DFT results

[transition-state theory on ωB97M-V//r²SCAN+rVV10] OH-terminated amorphous SiO₂ (4.1 OH nm⁻²), reaction O-H* + hexyne → O-(hexyne·H)* (hexyne = 3-hexyne), 10 Pa gas pressure, 1.45 nm² cell (remark: r2SCAN+rVV10 missed its lab check on sticking probabilities; one patch of a glass that a learned potential made; the slab has a lower form): kB T² d ln k/dT for the reaction from the adsorbed state at 250 °C = 1.73 eV, common logarithm of the forward reaction rate coefficient (per second, from the adsorbed state) at 250 °C = -5.7, log10 of the rate constant of the reverse reaction in s⁻¹ at 250 °C = -9.7, log10 of the reactive uptake coefficient at 250 °C = -15.0